formula  symmetry  functional  computed E_g [eV]
SnCd₂Te₃  Ama2  mTASK  0.0
Mg2Zn2TeS3  Cm  TPSSh  2.0